Simulation summary

Ba2ZnAl in #44
functional: MACE-MPA-0 (machine-learned potential)
ΔHf: -0.13 eV/atom

AlBN2 in #187
functional: rev-vdW-DF2
ΔHf: -0.50 eV/atom

HfNbO4 in I-4m2
functional: RPA@r2SCAN
ΔHf: -3.08 eV/atom

NaTlO in Pmmn
functional: vdW-DF-C09
remark: doubtful: it includes the strain energy of another functional's geometry
ΔHf: -1.08 eV/atom

Sc5YN6 in #123
functional: WC
remark: doubtful: it includes the strain energy of another functional's geometry
ΔHf: -2.03 eV/atom

AlSc7N8 in #166
functional: PBEsol
ΔHf: -1.98 eV/atom

Ga2NP in #8
functional: optB88-vdW
remark: doubtful: it includes the strain energy of another functional's geometry
ΔHf: -0.34 eV/atom

Mg2Cd2ZnS5 in #160
functional: SCAN+rVV10
remark: doubtful: it includes the strain energy of another functional's geometry
ΔHf: -1.09 eV/atom

HBr3 in P21/m
functional: RPA@r2SCAN
remark: doubtful: it includes the strain energy of another functional's geometry
ΔHf: -0.21 eV/atom

Ba2CoAgN in P4/mmm
functional: r2SCAN
remark: doubtful
ΔHf: -0.38 eV/atom

Y6P2SbAs3 in #8
functional: HSE06
remark: doubtful: it includes the strain energy of another functional's geometry
ΔHf: -1.74 eV/atom

La4IrSeS2 in #10
functional: PET-OMAD-S (machine-learned potential)
ΔHf: -1.71 eV/atom

MnCo3Pt2Ni2 in #115
functional: LDA
ΔHf: -0.04 eV/atom

double perovskite La2ZnPtO6
functional: TM
ΔHf: -2.34 eV/atom

TaCo5 in #65, FM state
functional: PBEsol
ΔHf: -0.11 eV/atom

V2S3Se in P3m1
functional: rev-vdW-DF2
ΔHf: -0.96 eV/atom